First-principles data

At the r²SCAN+rVV10 level, 6-atom Al cluster on the unpassivated (001) surface of β-Mo$_2$N-type tetragonal W$_2$N (unreacted with the surface) (remark: this method missed its lab check; the program warned about an electronic state; the slab's magnetism may be an artefact; the surface is metastable, as it has a lower form) shows an energy of the heaped or upright form less the flat-lying form of 0.90 eV.
According to rev-vdW-DF2//r²SCAN+rVV10, the reaction Ru(chd)(CO)3 → Ru(chd)(CO)3* (between the inhibitors; Ru(chd)(CO)3 = tricarbonyl(1,3-cyclohexadiene)ruthenium) at a full inhibitor layer of pyridine (bound by pyridine → pyridine*; 2.5 per nm²) on Ru(0001) (clean surface) (1.57 nm² cell) (remark: not checked against measurements; the inhibitors move aside, over an unknown barrier) has a ΔE$_{rxn}$ (separated reactants → adsorbed products) of -1.98 eV.
According to r²SCAN+rVV10, the etch step HCl(g) → Cl (on 1 Si) + H (on 1 N) (HCl splitting its H-Cl bond, starting over Si and N) on clean (10$\bar{1}$0)-oriented β-Si$_3$N$_4$ surface (1.32 nm² cell) (remark: charges from the smooth valence density) has a Bader effective charge of the reacting N atom at the reaction's saddle point of -2.30 e, a Bader effective charge of the reacting Si atom at the reaction's saddle point of 2.99 e, a Bader effective charge of the reacting Cl atom at the reaction's saddle point of -0.38 e and a Bader effective charge of the reacting H atom at the reaction's saddle point of 0.39 e.
According to PBEsol on HSE06 geometries, Al on Si's site next to B on Si's site in diamond cubic Si (Fd-3m) (charge -1, spin 1/2, about C3v symmetry, nucleus: Si with 4 Si at 2.36 to 2.37 Å, 6.11 Å from the atom with the most spin, mean of 3 alike) (remark: probably depends on the cell's size) has a N↑ − N↓ in the atom's Voronoi cell of 0.015 electrons.
According to transition-state theory on r²SCAN+rVV10, one He atom in amorphous GeS2 (at one cell's bottleneck, centred 2.25 Å from the nearest atom of the undisturbed glass, closest contact He to S 2.66 Å) (remark: not checked against measurements; a learned potential made the glass; uncertain by an order of magnitude or more; a real film may be far more permeable) has a decimal logarithm of the permeability P (mol m⁻¹ s⁻¹ Pa⁻¹) of that simulation cell in the dilute-gas limit at 25 °C of -19.1, a decimal logarithm of the permeability P (mol m⁻¹ s⁻¹ Pa⁻¹) of that simulation cell in the dilute-gas limit at 200 °C of -16.9 and a decimal logarithm of the permeability P (mol m⁻¹ s⁻¹ Pa⁻¹) of that simulation cell in the dilute-gas limit at 400 °C of -15.8.
According to DFT (r2SCAN), Cu substituting for Si at the coincidence interface of Si-terminated CoSi2(111) with β-Si3N4(0001) (one solute atom per 0.49 nm², matched at 4:1 surface cells, rotated by 0°, Si3N4 strained by -1.2% and -1.2%) (remark: this method missed its lab check; an idealized interface, with no sites tried inside the Si3N4; the fracture surfaces are metastable) has a Rice-Wang change in work of separation per solute atom, solute on the CoSi$_2$ fracture surface (negative if embrittling) of 0.33 eV and a change in interfacial work of separation ΔW$_{sep}$ per area, solute on the CoSi$_2$ side after fracture of 0.11 J/m^2.
According to PBE0-D3(BJ), the gas-phase reaction SiH3(OCH2CF3) → SiH2 + CF3CH2OH (remark: not checked against measurements) has a reaction enthalpy ΔH$_r$ at T = 298 K of 310.9 kJ mol⁻¹ and a ΔS(298 K, 1 bar) for the reaction of 160 J/(mol K).
According to ωB97M-V on a saddle from the learned potential OrbMol-v2, RuCl4 + SiH4 → Ru(SiH3)Cl3 + HCl (silylation, gas phase) (remark: not checked against measurements; DFT didn't confirm this saddle; a ground state's spin is unsure) has a saddle-point electronic energy on the singlet PES relative to the reactant asymptote of 83.8 kJ mol⁻¹ and a transition-state electronic energy relative to the separated reactants (triplet path) of 17.6 kJ/mol.